When VCu2Se2S2 (Cmm2) is calculated with rev-vdW-DF2, the ΔEf is -0.48 eV per atom.
We ran DFT (LDA) on a (1 0 0) slab of Cd4PbTe5 (Imm2) (film thickness 9.2 Å) and found that its calculated band gap is 1.21 eV.
When a (11-20) slab of Ti2PBi (P63/mmc) (film thickness 5.4 Å) is calculated with DFT-HSE06 (remark: doubtful: it includes the strain energy of another functional's geometry), the E_surf is 1.43 J m⁻².
When a (0 0 1) slab of Sn2MoO6 (P42/mnm) (film thickness 4.9 Å) is calculated with DFT-HSE06, the VBM depth below vacuum is 5.72 eV.
When ScAu3 (Pmmn) is calculated with DFT-r2SCAN, the unit-cell parameter a is 4.861 Å, the b-axis lattice constant is 5.905 Å, the unit cell dimension c is 5.016 Å, the density ρ is 14.67 g/cc, the mean NN distance is 2.882 Å and the minimum atomic pair distance r_min is 2.881 Å.
When a neutral In vacancy (next to 2 In and 4 Sb) in In6AsSb5 (P4mm) (24-atom cell) is calculated with DFT-HSE06, the density of electronic states g(E) within roughly 0.4 eV on either side of the Fermi level is 0.329 states/eV per atom.
When Ga3In2PAs4 (Cm) is calculated with DFT-r2SCAN, the unit-cell parameter a is 13.62 Å, the b-axis lattice constant is 4.087 Å and the unit cell dimension c is 10.04 Å.
When Ca3PBr3 (Pm-3m) is calculated with PET-OMAD-S (machine-learned potential), the ΔEf is -1.88 eV per atom.
We ran DFT-r2SCAN on the point defect Cu_Ir (site 1 of 3) in Ir4TiLa2Ge3 (C222) (substitution level 1/12) and found that its ΔE_sub is 1.23 eV.
We ran HISS on a (101) surface slab of Mn2WTa3 (~12 Å thick ({310} of the parent cubic lattice), outermost Mn replaced by Fe) (remark: doubtful: the result may owe much to the strain of another method's geometry) and found that its vacuum work function is 4.30 eV.
We ran DFT-HSE06 on the (10-11) surface of ilmenite-type ZnGeO3 (R-3) (8.2 Å film) and found that its VBM depth below vacuum is 8.25 eV.
We ran DFT-HSE06 on TiZrHfCo6Si6 (Fmm2) (remark: doubtful: it includes the strain energy of another functional's geometry) and found that its ΔEf is -0.58 eV per atom.
We ran TM on Zr6HfSc (Amm2) (remark: doubtful: it includes the strain energy of another functional's geometry) and found that its ΔEf is -0.01 eV per atom.
We ran DFT-r2SCAN on VTiC (I41md) and found that its ΔEf is -0.63 eV per atom.
We ran DFT (LDA) on a two-dimensional crystal of Sn2ZrHfSe8 (remark: doubtful: it includes the strain energy of another functional's geometry) and found that its E_mix (reference: ZrSnSe4 and HfSnSe4 sheets of the same type) is 0.083 meV atom⁻¹.
We ran HSE12s on the point defect V_Al× in Al2CuSe4 (P-42m) (cell size N_atoms = 28) (remark: doubtful: the average over energy may be far from the value at the Fermi level itself, and can even change the other way) and found that its density of electronic states g(E) within roughly 0.4 eV on either side of the Fermi level is 0.375 states/eV per atom.
We ran DFT-PBEsol on Cu substituting for Fe in Mn2FeNi (P4/mmm) (1 in 8) and found that its ΔE_sub is 0.67 eV.
We ran HSE12+SOC on Al2PtMo4Nb (Pm) and found that its density of electronic states g(E) within roughly 0.4 eV on either side of the Fermi level is 0.419 states/eV per atom.
We ran DFT-HSE06 on a (1 1 0) slab of NiPt4Co4 (I4/mmm) (film thickness 11.2 Å) and found that its vacuum work function is 4.67 eV.
When a (1 1 0) slab of Ga6NiLa2 (Fm-3m) (film thickness 6.2 Å) is calculated with MACE-MPA-0 (machine-learned potential), the E_surf is 0.93 J m⁻².
When a (1 0 0) slab of UAsTe (P4/nmm) (film thickness 6.1 Å) is calculated with DFT (LDA), the calculated band gap is 0.00 eV. Experiment gives bulk UAsTe (UGeTe type, I4/mmm) a band gap of 0 eV (metallic, no gap).
We ran MACE-MPA-0 (machine-learned potential) on FeLa2MgSe3S3 (R3) and found that its isotropic shear modulus μ (Hill approximation) is 11.17 GPa, its polycrystalline Young's modulus (Hill) is 31.34 GPa, its highest zone-center phonon frequency of the computed cell is 287.0 cm⁻¹, its excess enthalpy over a mechanical mixture of R-3 MgLa2FeS6 and R-3 MgLa2FeSe6 is -1.557 meV atom⁻¹, its Hill-averaged Poisson ratio is 0.403 and its longitudinal wave velocity of the polycrystalline aggregate is 3.667 km s⁻¹.
We ran DFT-HSE06 on the point defect Si_P in Au2KPSe4 (I222) (substitution level 1/4) (remark: doubtful: it includes the strain energy of another functional's geometry) and found that its ΔE_sub is -0.36 eV.
When PdCo3Fe4 (I4/mmm) is calculated with DFT-r2SCAN (remark: doubtful: it relaxed to a cell whose proportions differ from the given one's by over 8%), the density of electronic states g(E) within roughly 0.4 eV on either side of the Fermi level is 0.682 states/eV per atom, the spin polarisation near the Fermi level is -61.92 % and the largest local magnetic moment (spin contribution) is 3.171 μ_B.